Simulation summary

bare monoclinic ZrO2(-111), C atom (in C3H7O; bonded to H, O and 2 C) of reacted Ti(OiPr)4 (split into C9H21O3Ti (on O and Zr) and C3H7O (on Zr)), coverage 0.56 per nm² / r2SCAN ΔSCF on r2SCAN+rVV10 geometries (remark: not checked against measurements; other products may be lower) / core-level C 1s binding-energy shift (relative to C bonded to H, O and 2 C in gaseous Ti(OiPr)4): -0.68 eV / initial-state part of the C 1s shift (relative to C bonded to H, O and 2 C in gaseous Ti(OiPr)4): 0.31 eV / final-state (screening) part of the C 1s shift (relative to C bonded to H, O and 2 C in gaseous Ti(OiPr)4): -0.99 eV
α-cristobalite SiO2(101) with 4.9 single silanols per nm², C atom (bonded to 3 H and C; one of 3 alike) of intact adsorbed Sc(MeCp)3, coverage 0.61 per nm² / r2SCAN ΔSCF on r2SCAN+rVV10 geometries (remark: not checked against measurements; partly dissociated, with a bond stretched by over 18%) / core-level C 1s binding-energy shift (relative to C bonded to 3 H and C in gaseous Sc(MeCp)3): -0.41 eV / initial-state part of the C 1s shift (relative to C bonded to 3 H and C in gaseous Sc(MeCp)3): 0.08 eV / final-state (screening) part of the C 1s shift (relative to C bonded to 3 H and C in gaseous Sc(MeCp)3): -0.49 eV
monoclinic HfO₂(-111) hydroxylated to 2.3 bridged and 2.3 terminal OH groups/nm², C atom (in C10H24N3W; bonded to 3 H and N; one of 2 alike) of the adsorbed product of the step O-H* + W(NtBu)2(NMe2)2 → O-W(NtBu)2(NMe2)* + HNMe2, coverage 0.76 per nm² / r2SCAN ΔSCF on r2SCAN+rVV10 geometries (remark: not checked against measurements; the product may have lower forms) / shift in C 1s binding energy relative to C bonded to 3 H and N in gaseous BTBMW: -0.87 eV / initial-state part of the C 1s shift (relative to C bonded to 3 H and N in gaseous W(NtBu)2(NMe2)2): 0.28 eV / final-state (screening) part of the C 1s shift (relative to C bonded to 3 H and N in gaseous W(NtBu)2(NMe2)2): -1.15 eV
bare α-Al2O3(1-102), C atom (bonded to H, N and C; one of 2 alike) of intact adsorbed pyridine, coverage 0.82 per nm² / PBEsol ΔSCF on r2SCAN+rVV10 geometries (remark: not checked against measurements; less sure, as electrons probably drifted into a level that the hole pulls down) / core-level C 1s binding-energy shift relative to C bonded to H, N and C in gaseous pyridine: 0.20 eV
clean Cu(111) surface, C atom (in C2H6Al; bonded to 3 H and Al; one of 2 alike) of the adsorbed product of the step AlMe3 → AlMe2* + Me*, coverage 1.14 per nm² / r2SCAN ΔSCF on r2SCAN+rVV10 geometries (remark: not checked against measurements; the product may have lower forms) / ΔBE(C 1s) vs. C bonded to 3 H and Al in AlMe3(g) (adsorbate-free surface work function added): -1.57 eV / initial-state part of the C 1s shift (relative to C bonded to 3 H and Al in gaseous AlMe3, after adding the adsorbate-free surface's work function): 0.68 eV / final-state (screening) part of the C 1s shift (relative to C bonded to 3 H and Al in gaseous AlMe3, after adding the adsorbate-free surface's work function): -2.25 eV
adsorbate-free β-Si₃N₄(0001), C atom (bonded to 2 H, N and C; C-N 1.46 Å, C-C 1.53 Å; one of 3 alike) of intact adsorbed Zr(NEtMe)4, coverage 0.67 per nm² / HSE06 ΔSCF on r2SCAN+rVV10 geometries (remark: not checked against measurements; the surface is metastable, as it has a lower form; partly dissociated, with a bond stretched by over 18%) / ΔE_B(C 1s) relative to gas-phase tetrakis(ethylmethylamino)zirconium (C bonded to 2 H, N and C): 0.56 eV
nitrided SiO₂ on the 4H-SiC{0001} faces, C atom (bonded to 1 F at 1.43 Å and 3 Si at 1.90 to 1.96 Å; bonded to the added F; 0.9 Å into the 4H-SiC from the interface at the C face (000-1) of 4H-SiC) at a C dangling bond (backed by three Si) with added F (charge 0; 0.2 Å into the 4H-SiC from the interface at the C face (000-1) of 4H-SiC) in a stack / HSE06 ΔSCF (remark: atoms' shifts narrowly missed their lab check; one small model of the interface) / C 1s core-level shift relative to the mean binding energy inside defect-free 4H-SiC: 2.55 eV
clean W(110) surface, C atom (in C2H5N; bonded to 3 H and N) of the adsorbed product of the step NMe2* → MeN=CH2* + H* (earlier: NMe2 is adsorbed alone), coverage 0.88 per nm² / PBEsol ΔSCF on r2SCAN+rVV10 geometries (remark: not checked against measurements; the product may have lower forms) / core-level C 1s binding-energy shift (relative to C bonded to 3 H and N in gaseous HNMe2, after adding the adsorbate-free surface's work function): -1.10 eV
clean Mo(110) surface, C atom (in C4H11NSi; bonded to 2 H, N and C) of reacted SiH3(NEt2) (split into C4H11NSi (on Mo) and 2 × H (on Mo)), coverage 0.89 per nm² / PBEsol ΔSCF on r2SCAN+rVV10 geometries (remark: not checked against measurements; other products may be lower) / core-level C 1s binding-energy shift (relative to C bonded to 2 H, N and C in gaseous SiH3(NEt2), after adding the adsorbate-free surface's work function): -0.85 eV